Relaxed structures from a DFT study of AlCl2F adsorbed on Al-terminated Ni2Al3(10-11)

They can include metastable forms and reference structures, such as a clean host or a free molecule. Learned potentials proposed many of the starting structures, and made any amorphous part.

A slab (Al61Cl2FNi30), relaxed in rev-vdW-DF2 with the first 50 atoms held:
94
Lattice="11.7163 0 0 -5.5533 10.3166 0 0 0 25" pbc="T T F"
Al 5.361 1.13 6
Al 1.908 3.193 6
Al -1.546 5.256 6
Al 6.716 7.32 6
Al 3.262 9.383 6
Al 2.685 0.572 6.107
Al 8.154 1.882 6.054
Al -0.769 2.635 6.107
Al 4.7 3.946 6.054
Al 7.493 4.698 6.107
Al 1.246 6.009 6.054
Al 4.039 6.762 6.107
Al -2.208 8.072 6.054
Al 0.585 8.825 6.107
Al 6.055 10.136 6.054
Ni 9.837 0.777 7.418
Ni 6.383 2.841 7.418
Ni 2.929 4.904 7.418
Ni -0.524 6.967 7.418
Ni -3.978 9.031 7.418
Ni 7.162 0.221 7.528
Ni 3.708 2.284 7.528
Ni 0.254 4.348 7.528
Ni -3.2 6.411 7.528
Ni 5.063 8.474 7.528
Al 2.598 0.427 8.839
Al -0.856 2.49 8.839
Al 7.407 4.553 8.839
Al 3.953 6.617 8.839
Al 0.499 8.68 8.839
Al 5.391 1.179 8.892
Al 8.184 1.932 8.946
Al 1.937 3.243 8.892
Al 4.73 3.995 8.946
Al -1.517 5.306 8.892
Al 1.276 6.059 8.946
Al 6.746 7.369 8.892
Al -2.178 8.122 8.946
Al 3.292 9.433 8.892
Al 6.085 10.185 8.946
Ni 7.074 0.074 10.257
Ni 3.62 2.138 10.257
Ni 0.166 4.201 10.257
Ni -3.287 6.264 10.257
Ni 4.975 8.328 10.257
Ni 0.945 1.582 10.366
Ni 9.207 3.645 10.366
Ni 5.753 5.708 10.366
Ni 2.299 7.771 10.366
Ni -1.155 9.835 10.366
Al 8.104 1.798 11.621
Al 4.661 3.862 11.634
Al 1.195 5.925 11.645
Al -2.256 7.992 11.639
Al 6.001 10.06 11.631
Al 2.6 0.448 11.707
Al -0.832 2.521 11.732
Al 7.423 4.589 11.737
Al 3.972 6.627 11.708
Al 0.509 8.698 11.71
Al 5.409 1.213 11.768
Al 1.978 3.28 11.758
Al -1.495 5.352 11.782
Al 6.76 7.424 11.756
Al 3.314 9.465 11.76
Ni 9.88 0.833 13.223
Ni 0.797 1.388 13.247
Ni 6.416 2.904 13.247
Ni 9.095 3.455 13.181
Ni 2.978 4.991 13.248
Ni 2.203 7.59 13.191
Ni -3.924 9.121 13.243
Ni -1.273 9.656 13.203
Ni 5.65 5.483 13.258
Ni -0.472 7.054 13.253
Al 2.722 0.685 14.446
Al 7.982 1.577 14.361
Al 1.782 3.232 14.439
Al 4.471 3.604 14.388
Al 1.114 5.792 14.441
Al 6.781 7.252 14.437
Al -2.361 7.808 14.421
Al 5.868 9.795 14.389
Al 5.356 1.092 14.477
Al -1.502 5.249 14.512
Al 4.109 6.84 14.453
Al 0.615 8.869 14.468
Al 3.242 9.36 14.466
Al -0.85 2.586 14.586
Al 7.495 4.625 14.575
F 7.687 4.269 16.411
Al -2.255 4.593 16.842
Cl 10.253 2.382 16.911
Cl -2.248 5.331 18.828

A slab (Al61Cl2FNi30), relaxed in rev-vdW-DF2 with the first 50 atoms held:
94
Lattice="11.7163 0 0 -5.5533 10.3166 0 0 0 25" pbc="T T F"
Al 5.361 1.13 6
Al 1.908 3.193 6
Al -1.546 5.256 6
Al 6.716 7.32 6
Al 3.262 9.383 6
Al 2.685 0.572 6.107
Al 8.154 1.882 6.054
Al -0.769 2.635 6.107
Al 4.7 3.946 6.054
Al 7.493 4.698 6.107
Al 1.246 6.009 6.054
Al 4.039 6.762 6.107
Al -2.208 8.072 6.054
Al 0.585 8.825 6.107
Al 6.055 10.136 6.054
Ni 9.837 0.777 7.418
Ni 6.383 2.841 7.418
Ni 2.929 4.904 7.418
Ni -0.524 6.967 7.418
Ni -3.978 9.031 7.418
Ni 7.162 0.221 7.528
Ni 3.708 2.284 7.528
Ni 0.254 4.348 7.528
Ni -3.2 6.411 7.528
Ni 5.063 8.474 7.528
Al 2.598 0.427 8.839
Al -0.856 2.49 8.839
Al 7.407 4.553 8.839
Al 3.953 6.617 8.839
Al 0.499 8.68 8.839
Al 5.391 1.179 8.892
Al 8.184 1.932 8.946
Al 1.937 3.243 8.892
Al 4.73 3.995 8.946
Al -1.517 5.306 8.892
Al 1.276 6.059 8.946
Al 6.746 7.369 8.892
Al -2.178 8.122 8.946
Al 3.292 9.433 8.892
Al 6.085 10.185 8.946
Ni 7.074 0.074 10.257
Ni 3.62 2.138 10.257
Ni 0.166 4.201 10.257
Ni -3.287 6.264 10.257
Ni 4.975 8.328 10.257
Ni 0.945 1.582 10.366
Ni 9.207 3.645 10.366
Ni 5.753 5.708 10.366
Ni 2.299 7.771 10.366
Ni -1.155 9.835 10.366
Al 8.104 1.798 11.635
Al 4.64 3.876 11.643
Al 6.022 10.051 11.644
Al 2.614 0.446 11.719
Al -0.836 2.52 11.714
Al 7.424 4.585 11.714
Al -1.484 5.362 11.72
Al 1.181 5.921 11.687
Al 3.96 6.637 11.715
Al -2.255 7.976 11.684
Al 0.519 8.715 11.749
Al 5.407 1.235 11.753
Al 1.966 3.287 11.77
Al 6.769 7.417 11.766
Al 3.334 9.473 11.751
Ni 0.832 1.405 13.199
Ni 9.083 3.438 13.187
Ni 5.648 5.525 13.191
Ni 2.2 7.598 13.184
Ni -1.262 9.665 13.2
Ni 9.911 0.861 13.256
Ni 6.422 2.945 13.254
Ni 2.934 5.021 13.321
Ni -0.475 7.051 13.256
Ni -3.883 9.092 13.312
Al 5.331 1.144 14.44
Al 7.961 1.56 14.39
Al 4.508 3.685 14.408
Al -1.56 5.245 14.358
Al 3.281 9.364 14.436
Al 5.912 9.837 14.409
Al 2.72 0.672 14.464
Al -0.757 2.698 14.478
Al 1.826 3.231 14.463
Al 7.538 4.74 14.476
Al 4.113 6.849 14.453
Al 6.788 7.264 14.455
Al 1.11 5.896 14.643
Al -2.249 7.899 14.632
Al 0.635 8.924 14.556
F 0.972 6.28 16.473
Al 0.386 7.994 16.884
Cl -1.955 7.849 17.006
Cl 1.046 8.323 18.872

A slab (Al61Cl2FNi30), relaxed in rev-vdW-DF2 with the first 50 atoms held:
94
Lattice="11.7163 0 0 -5.5533 10.3166 0 0 0 25" pbc="T T F"
Al 5.361 1.13 6
Al 1.908 3.193 6
Al -1.546 5.256 6
Al 6.716 7.32 6
Al 3.262 9.383 6
Al 2.685 0.572 6.107
Al 8.154 1.882 6.054
Al -0.769 2.635 6.107
Al 4.7 3.946 6.054
Al 7.493 4.698 6.107
Al 1.246 6.009 6.054
Al 4.039 6.762 6.107
Al -2.208 8.072 6.054
Al 0.585 8.825 6.107
Al 6.055 10.136 6.054
Ni 9.837 0.777 7.418
Ni 6.383 2.841 7.418
Ni 2.929 4.904 7.418
Ni -0.524 6.967 7.418
Ni -3.978 9.031 7.418
Ni 7.162 0.221 7.528
Ni 3.708 2.284 7.528
Ni 0.254 4.348 7.528
Ni -3.2 6.411 7.528
Ni 5.063 8.474 7.528
Al 2.598 0.427 8.839
Al -0.856 2.49 8.839
Al 7.407 4.553 8.839
Al 3.953 6.617 8.839
Al 0.499 8.68 8.839
Al 5.391 1.179 8.892
Al 8.184 1.932 8.946
Al 1.937 3.243 8.892
Al 4.73 3.995 8.946
Al -1.517 5.306 8.892
Al 1.276 6.059 8.946
Al 6.746 7.369 8.892
Al -2.178 8.122 8.946
Al 3.292 9.433 8.892
Al 6.085 10.185 8.946
Ni 7.074 0.074 10.257
Ni 3.62 2.138 10.257
Ni 0.166 4.201 10.257
Ni -3.287 6.264 10.257
Ni 4.975 8.328 10.257
Ni 0.945 1.582 10.366
Ni 9.207 3.645 10.366
Ni 5.753 5.708 10.366
Ni 2.299 7.771 10.366
Ni -1.155 9.835 10.366
Al 8.113 1.799 11.65
Al 4.656 3.86 11.636
Al -2.255 7.99 11.647
Al 5.997 10.052 11.631
Al 2.611 0.455 11.707
Al 1.99 3.296 11.71
Al 7.421 4.569 11.708
Al 1.184 5.925 11.67
Al 3.959 6.632 11.696
Al 0.504 8.693 11.717
Al 5.419 1.217 11.768
Al -0.821 2.552 11.77
Al -1.5 5.361 11.771
Al 6.768 7.41 11.772
Al 3.311 9.467 11.768
Ni 0.822 1.387 13.17
Ni 9.115 3.475 13.234
Ni 2.972 5.006 13.246
Ni 5.64 5.524 13.177
Ni 2.192 7.592 13.206
Ni -1.269 9.676 13.185
Ni 9.878 0.843 13.253
Ni 6.418 2.916 13.266
Ni -0.464 7.031 13.314
Ni -3.928 9.116 13.257
Al 7.999 1.633 14.435
Al 1.827 3.211 14.357
Al 4.494 3.666 14.4
Al 7.498 4.742 14.443
Al 4.105 6.843 14.441
Al -2.35 7.84 14.414
Al 5.89 9.842 14.412
Al 2.706 0.67 14.453
Al 5.341 1.115 14.474
Al -1.567 5.253 14.522
Al 6.749 7.275 14.477
Al 0.602 8.887 14.47
Al 3.232 9.372 14.466
Al -0.77 2.546 14.618
Al 1.164 5.827 14.563
F -1.57 5.115 16.439
Al -0.3 3.875 16.815
Cl 1.31 5.581 16.951
Cl -0.471 3.175 18.81

A slab (Al61Cl2FNi30), relaxed in rev-vdW-DF2 with the first 50 atoms held:
94
Lattice="11.7163 0 0 -5.5533 10.3166 0 0 0 25" pbc="T T F"
Al 5.361 1.13 6
Al 1.908 3.193 6
Al -1.546 5.256 6
Al 6.716 7.32 6
Al 3.262 9.383 6
Al 2.685 0.572 6.107
Al 8.154 1.882 6.054
Al -0.769 2.635 6.107
Al 4.7 3.946 6.054
Al 7.493 4.698 6.107
Al 1.246 6.009 6.054
Al 4.039 6.762 6.107
Al -2.208 8.072 6.054
Al 0.585 8.825 6.107
Al 6.055 10.136 6.054
Ni 9.837 0.777 7.418
Ni 6.383 2.841 7.418
Ni 2.929 4.904 7.418
Ni -0.524 6.967 7.418
Ni -3.978 9.031 7.418
Ni 7.162 0.221 7.528
Ni 3.708 2.284 7.528
Ni 0.254 4.348 7.528
Ni -3.2 6.411 7.528
Ni 5.063 8.474 7.528
Al 2.598 0.427 8.839
Al -0.856 2.49 8.839
Al 7.407 4.553 8.839
Al 3.953 6.617 8.839
Al 0.499 8.68 8.839
Al 5.391 1.179 8.892
Al 8.184 1.932 8.946
Al 1.937 3.243 8.892
Al 4.73 3.995 8.946
Al -1.517 5.306 8.892
Al 1.276 6.059 8.946
Al 6.746 7.369 8.892
Al -2.178 8.122 8.946
Al 3.292 9.433 8.892
Al 6.085 10.185 8.946
Ni 7.074 0.074 10.257
Ni 3.62 2.138 10.257
Ni 0.166 4.201 10.257
Ni -3.287 6.264 10.257
Ni 4.975 8.328 10.257
Ni 0.945 1.582 10.366
Ni 9.207 3.645 10.366
Ni 5.753 5.708 10.366
Ni 2.299 7.771 10.366
Ni -1.155 9.835 10.366
Al 1.213 5.923 11.643
Al -2.257 7.989 11.638
Al 5.995 10.066 11.643
Al 2.615 0.458 11.713
Al 5.421 1.23 11.733
Al 8.088 1.795 11.686
Al -0.848 2.511 11.713
Al 4.655 3.846 11.686
Al 3.967 6.633 11.713
Al 0.518 8.709 11.713
Al 1.961 3.29 11.764
Al 7.429 4.59 11.751
Al -1.474 5.347 11.751
Al 6.762 7.427 11.751
Al 3.322 9.476 11.764
Ni 0.84 1.398 13.194
Ni 9.107 3.471 13.192
Ni 5.648 5.537 13.192
Ni 2.187 7.592 13.194
Ni -1.275 9.634 13.189
Ni 9.849 0.889 13.304
Ni 6.434 2.924 13.272
Ni 3.022 4.967 13.304
Ni -0.451 7.053 13.255
Ni -3.937 9.136 13.255
Al 5.357 1.122 14.382
Al -1.535 5.243 14.436
Al 1.102 5.713 14.408
Al 6.699 7.324 14.436
Al -2.392 7.763 14.396
Al 5.862 9.868 14.408
Al 2.734 0.62 14.475
Al -0.7 2.72 14.454
Al 1.972 3.143 14.452
Al 4.082 6.863 14.454
Al 0.605 8.891 14.475
Al 3.187 9.416 14.452
Al 8.035 1.76 14.634
Al 4.649 3.782 14.634
Al 7.533 4.765 14.566
Cl 8.038 1.983 17.008
Cl 4.845 3.889 17.007
Al 7.172 4.161 16.986
F 7.529 4.759 18.502

A slab (Al61Cl2FNi30), relaxed in rev-vdW-DF2 with the first 50 atoms held:
94
Lattice="11.7163 0 0 -5.5533 10.3166 0 0 0 25" pbc="T T F"
Al 5.361 1.13 6
Al 1.908 3.193 6
Al -1.546 5.256 6
Al 6.716 7.32 6
Al 3.262 9.383 6
Al 2.685 0.572 6.107
Al 8.154 1.882 6.054
Al -0.769 2.635 6.107
Al 4.7 3.946 6.054
Al 7.493 4.698 6.107
Al 1.246 6.009 6.054
Al 4.039 6.762 6.107
Al -2.208 8.072 6.054
Al 0.585 8.825 6.107
Al 6.055 10.136 6.054
Ni 9.837 0.777 7.418
Ni 6.383 2.841 7.418
Ni 2.929 4.904 7.418
Ni -0.524 6.967 7.418
Ni -3.978 9.031 7.418
Ni 7.162 0.221 7.528
Ni 3.708 2.284 7.528
Ni 0.254 4.348 7.528
Ni -3.2 6.411 7.528
Ni 5.063 8.474 7.528
Al 2.598 0.427 8.839
Al -0.856 2.49 8.839
Al 7.407 4.553 8.839
Al 3.953 6.617 8.839
Al 0.499 8.68 8.839
Al 5.391 1.179 8.892
Al 8.184 1.932 8.946
Al 1.937 3.243 8.892
Al 4.73 3.995 8.946
Al -1.517 5.306 8.892
Al 1.276 6.059 8.946
Al 6.746 7.369 8.892
Al -2.178 8.122 8.946
Al 3.292 9.433 8.892
Al 6.085 10.185 8.946
Ni 7.074 0.074 10.257
Ni 3.62 2.138 10.257
Ni 0.166 4.201 10.257
Ni -3.287 6.264 10.257
Ni 4.975 8.328 10.257
Ni 0.945 1.582 10.366
Ni 9.207 3.645 10.366
Ni 5.753 5.708 10.366
Ni 2.299 7.771 10.366
Ni -1.155 9.835 10.366
Al 8.105 1.791 11.642
Al 4.654 3.865 11.638
Al -2.251 7.984 11.64
Al 6.001 10.049 11.634
Al 2.603 0.45 11.703
Al -0.837 2.514 11.723
Al 1.991 3.298 11.709
Al 7.419 4.574 11.712
Al 1.185 5.926 11.676
Al 3.958 6.635 11.707
Al 0.51 8.692 11.713
Al 5.412 1.217 11.767
Al -1.494 5.352 11.785
Al 6.768 7.409 11.768
Al 3.314 9.466 11.775
Ni 0.81 1.377 13.195
Ni 9.103 3.446 13.196
Ni 5.646 5.521 13.19
Ni 2.184 7.582 13.236
Ni -1.268 9.673 13.168
Ni 9.882 0.858 13.267
Ni 6.41 2.915 13.262
Ni 2.972 5.017 13.267
Ni -0.458 7.041 13.272
Ni -3.921 9.108 13.252
Al 1.85 3.204 14.335
Al 2.708 0.657 14.45
Al 7.982 1.62 14.418
Al 4.502 3.672 14.407
Al -2.324 7.857 14.424
Al 5.881 9.818 14.399
Al 5.33 1.113 14.474
Al 7.502 4.707 14.472
Al -1.626 5.264 14.507
Al 4.113 6.851 14.454
Al 6.772 7.265 14.462
Al 0.591 8.887 14.469
Al 3.231 9.377 14.477
Al -0.754 2.662 14.553
Al 1.116 5.787 14.589
F 0.99 5.644 16.476
Al -0.68 4.912 16.828
Cl -0.607 2.57 16.958
Cl -1.114 5.576 18.794
